Relaxed structures from a DFT study of C on Si's site near the interface of SiO2 on the polar faces of 4H-SiC (model 3)

They can include metastable forms and reference structures, such as a clean host or a free molecule. Learned potentials proposed many of the starting structures, and made any amorphous part.

A periodic cell (C92H8O62Si118, charge +1, net moment 1 μB), relaxed in r2SCAN:
280
Lattice="11.0972 0 0 -0.4268 11.089 0 -0.2774 0.1456 26.3739" pbc="T T T"
C 3.266 7.491 0.538
C 4.134 4.503 0.599
C 5.503 9.649 0.649
C 0.034 0.054 0.726
C 8.03 0.789 0.654
C 5.031 1.533 0.681
C 1.964 2.179 0.726
C 10.132 3.012 0.716
C 7.143 3.77 0.663
C 1.157 5.219 0.727
C 6.314 6.712 0.74
C 9.299 5.969 0.778
C 0.328 8.175 0.77
C 8.506 8.985 0.798
C 2.413 10.422 0.807
Si 3.722 2.763 1.222
Si 2.868 5.748 1.242
Si 9.763 1.265 1.261
Si 6.741 2.034 1.293
Si 0.721 3.503 1.328
Si 8.849 4.247 1.312
Si 5.857 4.987 1.294
Si 8.027 7.207 1.327
Si 5.006 7.944 1.267
Si 2.025 8.656 1.346
Si 7.168 10.187 1.35
Si 4.191 10.891 1.262
Si -0.107 6.457 1.354
Si 10.221 9.447 1.39
Si 1.61 0.544 1.606
C 9.732 1.276 3.188
C 6.731 2.023 3.186
C 3.725 2.763 3.151
C 0.751 3.498 3.216
C 8.86 4.238 3.206
C 5.865 4.983 3.184
C 2.888 5.735 3.16
C -0.094 6.461 3.238
C 8.019 7.218 3.216
C 5.009 7.942 3.174
C 2.042 8.67 3.237
C 7.166 10.163 3.225
C 4.17 10.891 3.181
C 10.178 9.427 3.268
C 1.615 0.544 3.394
Si 6.302 0.3 3.836
Si 8.441 2.511 3.829
Si 5.441 3.259 3.81
Si 2.463 4.006 3.817
Si 7.58 5.478 3.83
Si 4.587 6.219 3.818
Si 6.722 8.433 3.835
Si 3.745 9.17 3.845
Si 3.347 1.05 3.873
Si 0.31 1.794 3.899
Si 10.566 4.739 3.854
Si 1.613 6.947 3.858
Si 9.726 7.698 3.87
Si 0.768 9.886 3.934
Si 8.878 10.653 3.863
C 6.306 0.294 5.733
C 8.444 2.512 5.729
C 5.449 3.256 5.711
C 2.468 4.002 5.723
C 10.579 4.74 5.748
C 7.585 5.476 5.728
C 4.593 6.217 5.718
C 6.726 8.427 5.734
C 3.745 9.172 5.744
C 3.334 1.045 5.762
C 0.326 1.787 5.779
C 1.617 6.953 5.753
C 9.725 7.696 5.763
C 0.766 9.9 5.809
C 8.874 10.647 5.758
Si 6.732 2.02 6.348
Si 5.873 4.984 6.346
Si 1.618 0.551 6.403
Si 9.719 1.283 6.384
Si 3.749 2.773 6.364
Si 0.765 3.514 6.384
Si 8.871 4.243 6.358
Si 2.895 5.721 6.37
Si -0.088 6.466 6.388
Si 8.014 7.2 6.368
Si 5.02 7.935 6.367
Si 2.048 8.669 6.406
Si 10.15 9.414 6.413
Si 7.162 10.148 6.369
Si 4.177 10.892 6.378
C 6.732 2.018 8.231
C 3.742 2.773 8.246
C 8.88 4.249 8.242
C 5.871 4.986 8.233
C 1.612 0.552 8.297
C 9.724 1.279 8.262
C 0.768 3.513 8.274
C 2.889 5.725 8.262
C -0.084 6.476 8.28
C 8.022 7.203 8.255
C 5.017 7.932 8.257
C 2.041 8.675 8.297
C 10.152 9.419 8.306
C 7.165 10.14 8.259
C 4.17 10.889 8.261
Si 7.164 3.752 8.843
Si 10.998 0.056 8.942
Si 8.019 0.779 8.875
Si 5.015 1.534 8.87
Si 2.05 2.28 8.921
Si 10.155 3.001 8.885
Si 4.162 4.49 8.889
Si 1.188 5.239 8.918
Si 9.309 5.98 8.894
Si 6.317 6.711 8.875
Si 3.315 7.438 8.926
Si 8.452 8.914 8.932
Si 5.454 9.654 8.889
Si 2.465 10.399 8.924
Si 0.338 8.194 8.956
C 5.008 1.535 10.749
C 7.167 3.756 10.708
C 8.014 0.767 10.752
C 2.055 2.287 10.824
C 10.155 2.99 10.766
C 4.152 4.496 10.781
C 1.18 5.243 10.817
C 9.327 5.986 10.784
C 6.325 6.716 10.754
C 3.304 7.437 10.834
C 8.464 8.905 10.848
C 5.452 9.648 10.773
C 2.46 10.405 10.82
C -0.107 0.065 10.855
C 0.342 8.21 10.879
Si 6.729 2.022 11.3
Si 8.883 4.248 11.328
Si 5.878 4.991 11.324
Si 0.749 3.514 11.42
Si 5.027 7.921 11.404
Si 7.159 10.135 11.413
Si 4.18 10.895 11.393
Si 1.612 0.564 11.457
Si 9.677 1.294 11.46
Si 3.774 2.781 11.46
Si 2.873 5.711 11.482
Si -0.075 6.482 11.493
Si 8.027 7.163 11.461
Si 2.053 8.696 11.513
Si 10.156 9.439 11.541
C 6.729 1.998 13.111
C 8.914 4.255 13.147
C 5.862 4.998 13.144
C 1.616 0.598 13.339
C 0.731 3.519 13.293
C 5.027 7.884 13.274
C 7.145 10.104 13.29
C 4.202 10.891 13.266
C 9.63 1.302 13.401
C 3.815 2.785 13.414
C 2.865 5.687 13.432
C -0.047 6.49 13.428
C 8.033 7.115 13.39
C 2.085 8.722 13.451
C 10.167 9.464 13.507
Si 6.33 0.334 13.798
Si 3.378 1.037 13.907
Si 0.26 1.811 13.892
Si 8.289 2.661 13.892
Si 5.656 3.306 13.901
Si 10.531 4.75 13.892
Si 7.543 5.271 13.907
Si 4.621 6.146 13.88
Si 6.731 8.345 13.888
Si 2.427 3.92 14.012
Si 3.855 9.177 13.962
Si 8.782 10.655 14.038
Si 1.671 7.003 14.109
Si 9.72 7.687 14.052
Si 0.824 10.004 14.099
C 7.162 3.738 15.131
O 6.458 0.548 15.414
O 3.471 0.877 15.525
O 0.156 1.941 15.511
O 10.242 4.738 15.516
O 4.748 5.93 15.496
H 9.694 7.653 15.533
O 6.638 8.194 15.512
O 2.19 3.626 15.637
O 4.216 9.209 15.578
O 1.058 10.276 15.734
O 8.45 10.637 15.668
O 1.905 7.32 15.755
H 7.165 3.729 16.217
Si 1.168 2.686 16.534
Si 5.472 8.731 16.517
Si 7.098 11.062 16.491
Si 2.483 0.177 16.598
Si 10.693 4.963 17.045
Si 4.403 6.087 17.062
C 1.783 6.8 17.063
O 0.579 6.221 17.172
O 2.802 5.908 17.328
O 6.266 9.912 17.302
O 1.802 1.458 17.355
O 7.92 1.144 17.509
O 4.974 7.546 17.506
O 0.337 3.622 17.553
O 2.877 10.558 17.78
O 5.082 4.882 17.873
O 9.5 5.433 18.022
O 1.845 7.816 18.028
O 6.857 3.191 18.796
Si 7.523 1.725 18.944
Si 5.574 4.1 19.194
O -0.456 7.531 19.381
Si 2.689 10.461 19.384
Si 9.732 6.183 19.455
Si 1.072 8.067 19.485
O 6.492 0.733 19.72
O 1.286 9.672 19.666
O 8.895 1.806 19.809
O 4.405 3.14 19.763
O 3.935 9.544 19.883
O 8.274 6.582 19.994
O 3.087 0.83 20.104
O 6.015 5.197 20.295
O 10.498 5.088 20.388
O 6.03 7.862 20.424
Si 6.849 6.505 20.741
Si 3.814 2.082 20.846
O 1.652 7.446 20.889
Si 4.901 8.874 20.992
Si 6.279 0.58 21.332
Si 9.01 1.747 21.414
O 5.66 10.111 21.735
O 4.996 1.454 21.761
O 2.853 2.894 21.854
Si 10.387 4.484 21.88
O 10.091 0.673 21.959
O 7.584 1.247 22.02
O 9.407 3.205 21.952
O 3.989 7.997 21.994
O 2.899 5.565 22.083
Si 2.616 7.163 22.167
O 7.141 6.353 22.334
O 0.708 4.136 22.537
Si 2.315 4.174 22.671
O 9.692 5.617 22.777
O 8.746 9.64 23.24
Si 8.281 6.002 23.414
Si 9.495 11.069 23.404
O 2.089 7.561 23.704
O -0.127 11.045 24.079
O 2.723 4.156 24.256
O 8.651 7.283 24.309
Si 8.056 8.75 24.403
O 9.038 0.828 24.454
O 7.811 4.903 24.479
O 6.449 8.628 24.505
O 5.306 4.145 24.599
O 3.954 9.123 24.643
O 5.957 11.113 24.647
O 7.154 2.434 24.657
O 4.101 6.401 24.742
Si 3.173 7.724 24.961
Si 3.942 4.822 25.106
Si 7.598 0.992 25.17
Si 6.785 3.887 25.179
Si 5.378 9.683 25.16
Si 0.805 0.398 25.536
O 1.374 1.968 25.699
O 8.54 9.444 25.777
O 1.749 10.575 25.77
H 4.762 1.664 25.955
H 9.886 3.185 25.991
H 0.822 5.354 26.002
H 6.061 6.851 26.019
H 0.04 8.328 26.046
H 9.055 6.129 26.063

A periodic cell (C92H8O62Si118), relaxed in r2SCAN:
280
Lattice="11.0972 0 0 -0.4268 11.089 0 -0.2774 0.1456 26.3739" pbc="T T T"
C 7.147 3.786 0.637
C 4.131 4.498 0.618
C 3.302 7.489 0.619
C 0.049 0.059 0.737
C 8.048 0.804 0.656
C 5.037 1.534 0.689
C 1.969 2.19 0.749
C 10.141 3.022 0.718
C 1.168 5.23 0.741
C 5.532 9.658 0.677
C 9.307 5.978 0.772
C 6.326 6.722 0.76
C 0.349 8.179 0.784
C 8.527 8.99 0.806
C 2.428 10.416 0.833
Si 3.723 2.755 1.237
Si 9.784 1.272 1.265
Si 6.747 2.043 1.284
Si 0.736 3.505 1.33
Si 8.856 4.252 1.302
Si 5.86 4.991 1.294
Si 2.877 5.742 1.275
Si 8.041 7.213 1.336
Si 5.035 7.954 1.313
Si 4.201 10.892 1.274
Si -0.095 6.463 1.356
Si 2.042 8.664 1.373
Si 10.242 9.453 1.397
Si 7.193 10.197 1.359
Si 1.634 0.548 1.613
C 9.731 1.279 3.191
C 6.728 2.028 3.181
C 3.721 2.76 3.164
C 0.746 3.5 3.224
C 8.853 4.24 3.2
C 5.861 4.982 3.186
C 2.884 5.731 3.182
C -0.099 6.462 3.242
C 8.018 7.221 3.223
C 5.015 7.946 3.203
C 7.171 10.168 3.232
C 4.17 10.89 3.192
C 2.04 8.668 3.259
C 10.178 9.429 3.276
C 1.614 0.544 3.404
Si 6.301 0.301 3.838
Si 8.438 2.511 3.824
Si 5.436 3.257 3.812
Si 2.456 4.001 3.827
Si 7.575 5.477 3.828
Si 4.584 6.217 3.828
Si 6.726 8.437 3.846
Si 3.342 1.047 3.883
Si 0.31 1.793 3.901
Si 10.562 4.738 3.851
Si 1.607 6.946 3.868
Si 9.725 7.699 3.873
Si 3.742 9.171 3.859
Si 0.766 9.887 3.942
Si 8.88 10.655 3.868
C 6.288 0.291 5.737
C 8.425 2.507 5.725
C 5.432 3.252 5.714
C 2.451 3.996 5.731
C 10.559 4.736 5.747
C 7.567 5.473 5.726
C 4.577 6.214 5.725
C 6.71 8.428 5.74
C 3.317 1.04 5.771
C 0.31 1.781 5.783
C 1.599 6.949 5.761
C 9.707 7.694 5.765
C 3.727 9.17 5.755
C 0.749 9.897 5.816
C 8.857 10.645 5.761
Si 6.712 2.017 6.347
Si 8.849 4.237 6.35
Si 5.854 4.98 6.344
Si 1.599 0.546 6.408
Si 9.7 1.28 6.381
Si 3.73 2.768 6.368
Si 0.744 3.508 6.38
Si 2.875 5.719 6.372
Si -0.111 6.462 6.383
Si 7.993 7.198 6.363
Si 5.001 7.933 6.371
Si 2.028 8.667 6.41
Si 10.129 9.413 6.412
Si 7.143 10.147 6.372
Si 4.156 10.887 6.386
C 6.7 2.007 8.231
C 8.844 4.235 8.231
C 5.839 4.978 8.23
C 7.984 7.198 8.246
C 1.584 0.541 8.306
C 9.695 1.271 8.259
C 3.714 2.762 8.251
C 0.738 3.502 8.268
C 2.861 5.72 8.262
C -0.117 6.47 8.273
C 4.984 7.927 8.262
C 2.011 8.669 8.301
C 10.121 9.415 8.305
C 7.133 10.135 8.263
C 4.135 10.877 8.273
Si 7.124 3.743 8.835
Si 10.964 0.052 8.941
Si 7.989 0.775 8.872
Si 4.983 1.52 8.871
Si 2.017 2.269 8.918
Si 10.121 2.994 8.873
Si 4.128 4.482 8.884
Si 1.155 5.23 8.899
Si 9.264 5.968 8.865
Si 6.277 6.704 8.868
Si 3.277 7.436 8.928
Si 0.305 8.192 8.945
Si 8.418 8.908 8.921
Si 5.419 9.648 8.894
Si 2.428 10.386 8.943
C 4.967 1.505 10.749
C 7.11 3.741 10.7
C 9.261 5.966 10.739
C 6.27 6.705 10.749
C 7.981 0.762 10.752
C 2.013 2.27 10.823
C 10.113 2.983 10.755
C 4.105 4.48 10.775
C 1.135 5.233 10.787
C 3.255 7.431 10.845
C 8.42 8.895 10.836
C 5.407 9.637 10.782
C 10.949 0.059 10.858
C 0.296 8.203 10.864
C 2.408 10.38 10.862
Si 6.686 2.004 11.292
Si 8.829 4.231 11.296
Si 5.825 4.979 11.319
Si 3.739 2.753 11.439
Si 0.709 3.507 11.396
Si -0.147 6.465 11.412
Si 7.977 7.146 11.425
Si 4.979 7.91 11.408
Si 7.121 10.128 11.396
Si 4.132 10.869 11.416
Si 1.563 0.554 11.476
Si 9.644 1.291 11.459
Si 2.823 5.701 11.46
Si 10.113 9.431 11.524
Si 1.992 8.66 11.555
C 6.675 1.976 13.105
C 8.833 4.23 13.114
C 5.79 4.99 13.146
C 0.687 3.53 13.269
C -0.174 6.469 13.277
C 7.964 7.099 13.344
C 4.97 7.876 13.288
C 7.101 10.102 13.27
C 4.136 10.852 13.307
C 1.555 0.594 13.373
C 9.595 1.308 13.419
C 3.78 2.748 13.373
C 2.798 5.679 13.402
C 10.11 9.456 13.487
C 1.991 8.647 13.602
Si 6.277 0.312 13.788
Si 10.446 4.753 13.814
Si 6.691 8.342 13.843
Si 3.321 1.018 13.93
Si 0.215 1.849 13.925
Si 8.234 2.644 13.879
Si 5.602 3.286 13.882
Si 2.419 3.911 13.931
Si 7.484 5.258 13.883
Si 4.545 6.141 13.874
Si 9.649 7.669 13.975
Si 3.792 9.13 14.028
Si 8.742 10.651 14.011
Si 1.455 6.844 14.105
Si 0.742 10.003 14.145
C 7.111 3.723 15.114
O 6.419 0.524 15.405
O 10.17 4.872 15.44
O 0.134 2.148 15.539
O 4.614 5.954 15.511
H 9.644 7.617 15.454
O 6.681 8.23 15.47
O 3.387 0.859 15.559
O 2.348 3.624 15.551
O 8.438 10.639 15.646
O 1.071 6.483 15.721
O 4.201 9.117 15.652
O 0.903 10.36 15.789
H 7.125 3.71 16.199
Si 1.218 2.911 16.493
Si 5.548 8.726 16.514
Si 7.094 11.078 16.46
Si 2.329 0.282 16.64
Si 0.029 5.518 16.593
Si 4.59 6.083 17.103
O 0.66 4.186 17.332
O 6.296 9.928 17.302
O 7.918 1.183 17.445
O 1.738 1.644 17.363
O 5.25 7.501 17.525
O 3.007 6.199 17.585
O 5.282 4.812 17.785
O 10.232 6.221 17.763
O 2.636 10.594 17.846
C 2.782 6.737 18.777
O 1.632 7.389 18.788
Si 7.604 1.696 18.92
O 7.019 3.202 18.872
Si 5.705 4.103 19.177
Si 9.815 6.463 19.321
Si 2.67 10.539 19.461
O 8.214 6.599 19.556
O 6.539 0.732 19.684
O 9.007 1.645 19.734
O 4.51 3.159 19.711
O 3.537 6.635 19.713
O 10.455 7.893 19.79
O 3.939 9.605 19.861
O 1.297 9.782 19.926
Si 0.91 8.226 20.045
O 3.135 0.924 20.135
O 6.093 5.226 20.26
O 10.423 5.266 20.26
O 6.02 7.901 20.425
Si 6.929 6.571 20.565
Si 3.915 2.163 20.848
Si 4.881 8.904 20.996
Si 6.346 0.598 21.302
Si 9.106 1.726 21.342
O 1.345 7.662 21.476
O 5.094 1.511 21.743
O 9.489 3.235 21.72
Si 10.426 4.548 21.721
O 5.681 10.142 21.709
O 3.012 3.028 21.856
O 10.173 0.698 21.98
O 7.671 1.26 21.96
O 7.404 6.451 22.111
O 3.922 8.161 22.065
O 2.928 5.703 22.189
O 0.785 4.179 22.281
Si 2.61 7.275 22.403
Si 2.354 4.267 22.649
O 9.776 5.528 22.813
O 8.78 9.663 23.237
Si 8.348 6.017 23.337
Si 9.536 11.087 23.42
O 2.113 7.584 23.946
O -0.094 11.046 24.095
O 8.711 7.289 24.249
O 2.668 4.213 24.258
O 7.677 4.976 24.356
Si 8.107 8.751 24.398
O 9.066 0.845 24.455
O 6.5 8.637 24.513
O 7.212 2.465 24.639
O 5.247 4.063 24.609
O 4.014 9.11 24.716
O 5.994 11.125 24.658
O 4.159 6.395 24.807
Si 6.763 3.906 25.143
Si 3.92 4.812 25.13
Si 3.25 7.725 25.117
Si 7.628 1.018 25.176
Si 5.436 9.691 25.196
Si 0.84 0.399 25.555
O 1.379 1.973 25.702
O 8.589 9.425 25.78
O 1.761 10.552 25.782
H 4.753 1.664 25.963
H 9.901 3.186 25.993
H 0.844 5.369 26.016
H 6.067 6.87 26.04
H 9.057 6.145 26.055
H 0.074 8.337 26.06

A periodic cell (C92H8O62Si118), relaxed in r2SCAN:
280
Lattice="11.0972 0 0 -0.4268 11.089 0 -0.2774 0.1456 26.3739" pbc="T T T"
C 7.146 3.781 0.64
C 4.127 4.496 0.602
C 3.309 7.487 0.629
C 0.052 0.056 0.74
C 8.049 0.8 0.662
C 5.038 1.529 0.691
C 10.141 3.017 0.721
C 1.168 5.225 0.743
C 5.534 9.654 0.683
C 1.97 2.187 0.751
C 9.307 5.972 0.777
C 6.327 6.718 0.764
C 0.351 8.175 0.788
C 8.529 8.987 0.812
C 2.43 10.412 0.838
Si 3.723 2.752 1.235
Si 9.786 1.268 1.271
Si 6.747 2.038 1.29
Si 0.736 3.501 1.333
Si 8.856 4.247 1.306
Si 5.859 4.987 1.294
Si 2.877 5.737 1.277
Si 8.043 7.209 1.341
Si 5.04 7.951 1.324
Si 4.203 10.888 1.28
Si -0.095 6.458 1.36
Si 2.043 8.661 1.38
Si 10.245 9.448 1.402
Si 7.195 10.194 1.366
Si 1.636 0.544 1.618
C 9.731 1.272 3.195
C 6.727 2.022 3.184
C 3.721 2.756 3.163
C 0.745 3.494 3.226
C 8.852 4.234 3.203
C 5.858 4.976 3.185
C 2.884 5.724 3.182
C -0.099 6.455 3.245
C 8.018 7.214 3.226
C 5.016 7.94 3.209
C 7.17 10.162 3.237
C 4.17 10.884 3.196
C 2.04 8.662 3.263
C 10.178 9.422 3.28
C 1.614 0.538 3.407
Si 6.3 0.295 3.844
Si 8.436 2.505 3.829
Si 5.434 3.251 3.814
Si 2.455 3.994 3.83
Si 7.573 5.471 3.831
Si 4.583 6.21 3.832
Si 3.342 1.042 3.886
Si 0.309 1.787 3.905
Si 10.56 4.731 3.855
Si 1.607 6.938 3.872
Si 9.724 7.692 3.877
Si 6.726 8.431 3.852
Si 3.742 9.165 3.865
Si 0.765 9.881 3.946
Si 8.88 10.649 3.872
C 6.286 0.283 5.74
C 8.423 2.499 5.728
C 5.43 3.244 5.716
C 2.449 3.988 5.733
C 10.556 4.727 5.75
C 7.563 5.465 5.728
C 4.574 6.205 5.728
C 6.708 8.419 5.744
C 3.316 1.032 5.773
C 0.308 1.773 5.785
C 1.597 6.939 5.763
C 9.705 7.685 5.768
C 3.726 9.162 5.758
C 0.747 9.889 5.819
C 8.855 10.636 5.764
Si 5.851 4.972 6.349
Si 1.596 0.537 6.411
Si 9.697 1.272 6.385
Si 6.71 2.01 6.351
Si 3.727 2.761 6.371
Si 0.741 3.499 6.384
Si 8.845 4.229 6.354
Si 2.873 5.709 6.376
Si -0.113 6.453 6.388
Si 7.99 7.189 6.368
Si 4.999 7.924 6.376
Si 2.026 8.657 6.414
Si 10.127 9.403 6.415
Si 7.141 10.138 6.376
Si 4.154 10.879 6.39
C 6.696 1.999 8.235
C 8.839 4.226 8.234
C 5.835 4.968 8.235
C 7.98 7.187 8.25
C 1.58 0.53 8.306
C 9.69 1.261 8.26
C 3.71 2.752 8.252
C 0.734 3.492 8.27
C 2.857 5.708 8.266
C -0.121 6.458 8.276
C 4.98 7.915 8.266
C 2.008 8.656 8.302
C 10.117 9.403 8.305
C 7.129 10.124 8.265
C 4.132 10.867 8.274
Si 7.12 3.735 8.843
Si 7.983 0.764 8.873
Si 4.978 1.51 8.874
Si 2.013 2.259 8.92
Si 10.116 2.984 8.876
Si 4.125 4.471 8.89
Si 1.151 5.218 8.904
Si 9.26 5.958 8.871
Si 6.273 6.692 8.877
Si 3.273 7.423 8.933
Si 0.301 8.181 8.947
Si 8.413 8.897 8.925
Si 5.415 9.637 8.897
Si 2.425 10.374 8.943
Si 10.533 11.129 8.94
C 7.971 0.748 10.749
C 7.106 3.733 10.71
C 9.255 5.955 10.744
C 4.96 1.495 10.751
C 2.008 2.257 10.823
C 10.106 2.971 10.754
C 4.102 4.467 10.782
C 1.13 5.219 10.791
C 6.264 6.692 10.758
C 3.251 7.414 10.849
C 8.413 8.882 10.839
C 5.402 9.624 10.784
C 0.291 8.19 10.862
C 2.404 10.364 10.857
C 10.516 11.134 10.853
Si 6.68 1.993 11.293
Si 8.828 4.221 11.307
Si 5.819 4.968 11.336
Si 9.635 1.276 11.45
Si 3.731 2.742 11.447
Si 0.702 3.492 11.4
Si -0.151 6.453 11.416
Si 7.972 7.134 11.436
Si 4.972 7.897 11.414
Si 7.114 10.114 11.399
Si 4.126 10.857 11.413
Si 1.559 0.537 11.468
Si 2.817 5.683 11.47
Si 10.108 9.417 11.523
Si 1.987 8.644 11.555
C 6.669 1.966 13.104
C 8.837 4.221 13.126
C 5.782 4.981 13.171
C 0.678 3.507 13.266
C -0.179 6.456 13.272
C 4.961 7.864 13.295
C 7.092 10.087 13.275
C 4.13 10.841 13.3
C 1.55 0.569 13.36
C 9.581 1.288 13.395
C 3.77 2.735 13.385
C 2.792 5.654 13.41
C 7.957 7.088 13.359
C 10.102 9.44 13.482
C 1.987 8.627 13.589
Si 6.269 0.303 13.784
Si 10.455 4.743 13.843
Si 3.312 1.004 13.921
Si 0.202 1.817 13.896
Si 8.233 2.631 13.874
Si 5.596 3.27 13.893
Si 7.486 5.242 13.897
Si 4.528 6.133 13.89
Si 6.681 8.329 13.856
Si 2.397 3.886 13.952
Si 9.65 7.652 13.982
Si 3.779 9.123 14.018
Si 8.736 10.638 14.004
Si 1.446 6.817 14.11
Si 0.738 9.976 14.128
C 7.112 3.701 15.12
O 6.409 0.526 15.401
O 3.377 0.841 15.549
O 0.095 2.046 15.509
O 10.228 4.873 15.452
O 4.56 6.004 15.547
H 9.653 7.615 15.459
O 6.649 8.224 15.488
O 2.278 3.58 15.568
O 4.179 9.135 15.649
O 8.431 10.642 15.641
O 1.099 6.443 15.71
O 0.914 10.304 15.775
H 7.145 3.688 16.203
Si 1.137 2.83 16.483
Si 5.521 8.763 16.516
Si 7.092 11.094 16.453
Si 2.321 0.244 16.618
Si 0.036 5.498 16.714
Si 4.658 6.108 17.133
O 1.693 1.571 17.349
O 0.504 4.017 17.346
O 6.288 9.954 17.304
O 7.916 1.205 17.434
O 5.186 7.568 17.562
O 5.462 4.867 17.739
O 9.864 6.075 17.669
O 2.657 10.574 17.823
O 3.174 5.96 17.857
O 1.025 6.245 18.122
C 2.178 6.579 18.377
Si 7.655 1.704 18.922
O 7.131 3.237 18.921
Si 5.822 4.154 19.151
Si 9.805 6.489 19.24
O 2.36 7.526 19.25
Si 2.714 10.62 19.434
O -0.43 7.868 19.552
O 6.564 0.769 19.687
O 9.056 1.596 19.728
O 4.591 3.237 19.654
O 8.264 6.81 19.679
O 4.019 9.761 19.866
O 1.37 9.839 19.95
O 3.157 1.031 20.053
Si 1.025 8.278 20.076
O 6.132 5.321 20.215
O 10.387 5.312 20.228
O 5.961 7.948 20.468
Si 6.942 6.667 20.608
Si 3.951 2.253 20.778
Si 4.874 9.012 21.022
Si 6.359 0.663 21.306
Si 9.139 1.729 21.333
O 1.227 7.771 21.583
O 5.097 1.584 21.707
O 9.537 3.238 21.68
Si 10.417 4.587 21.676
O 3.039 3.15 21.753
O 5.694 10.214 21.763
O 10.181 0.69 21.991
O 7.687 1.321 21.957
O 3.823 8.262 22.001
O 2.899 5.816 22.086
O 0.791 4.263 22.235
O 7.339 6.495 22.171
Si 2.545 7.364 22.434
Si 2.363 4.359 22.574
O 9.734 5.538 22.774
O 8.784 9.657 23.242
Si 8.329 6.028 23.35
Si 9.539 11.081 23.43
O 2.105 7.598 23.992
O -0.09 11.037 24.102
O 2.69 4.285 24.177
O 8.722 7.287 24.269
O 7.68 4.975 24.368
Si 8.113 8.749 24.407
O 9.068 0.842 24.459
O 6.504 8.636 24.516
O 7.214 2.462 24.644
O 5.251 4.064 24.602
O 4.022 9.111 24.713
O 5.997 11.126 24.666
O 4.177 6.412 24.8
Si 6.764 3.902 25.15
Si 3.928 4.827 25.11
Si 3.265 7.731 25.142
Si 7.632 1.016 25.184
Si 5.443 9.691 25.203
Si 0.844 0.397 25.561
O 1.382 1.973 25.701
O 8.588 9.431 25.787
O 1.765 10.55 25.787
H 4.756 1.656 25.965
H 9.9 3.18 25.996
H 0.842 5.364 26.017
H 6.069 6.871 26.043
H 9.058 6.139 26.06
H 0.078 8.334 26.064
